{"compound": "IrAl", "space_group": "P3m1", "system": "lattice parameters set to NiAl values", "method": "DFT (PBEsol)", "density of states within about 0.2 eV of the Fermi level [states/eV per atom]": 0.538, "Drude plasma energy (mean over directions) [eV]": 5.526, "Drude plasma energy (in the basal plane) [eV]": 6.087, "Drude plasma energy (along c) [eV]": 4.184, "resistivity times mean free path, ρλ (mean over directions) [10⁻¹⁶ Ω m²]": 9.350, "resistivity times mean free path, ρλ (in the basal plane) [10⁻¹⁶ Ω m²]": 7.687}
{"compound": "Zr2Ta2C3Si", "space_group": "Imm2", "method": "r2SCAN+SOC", "density of states within about 0.2 eV of the Fermi level [states/eV per atom]": 0.269}